First-principles data

CaMgAuAl (space group Cmc21) by r²SCAN -> elastic constant (C44) 21.2 GPa, elastic constant (C55) 55.1 GPa, elastic constant (C66) 32.8 GPa
CrNbI6 (space group Cm) by r2SCAN+U+rVV10 -> mean Bader charge (Cr) 1.17 e, mean Bader charge (Nb) 1.51 e, mean Bader charge (I) -0.45 e
CoCs2S2 (space group Ibam) by r2SCAN+rVV10 -> mean Bader charge (Cs) 0.77 e, mean Bader charge (Co) 0.85 e, mean Bader charge (S) -1.20 e
Ba2S2Se2Si (space group P21/m) by r2SCAN+rVV10 -> elastic constant (C44) 20.5 GPa, elastic constant (C55) 21.9 GPa, elastic constant (C66) 6.8 GPa, elastic constant (C15) -16.2 GPa, elastic constant (C25) 1.3 GPa, elastic constant (C35) 0.5 GPa